Calculated properties

At the CAM-B3LYP level, B9BaLiO15 (R-3c, #167) (based on the r2SCAN crystal structure) shows a calculated band-gap energy of 10.45 eV. According to PBE, F5Mo (C2/m, #12) (remark: it relaxed far from the starting structure) has a calculated band-gap energy of 0.38 eV. According to BLYP, O6RbTe2Y (Pnma, #62) has a calculated band-gap energy of 3.49 eV. At the G₀W₀@r²SCAN, plus r²SCAN's shift by spin-orbit coupling level, orthorhombic Ca2Ge (based on the r2SCAN crystal structure) shows a calculated band-gap energy of 0.95 eV.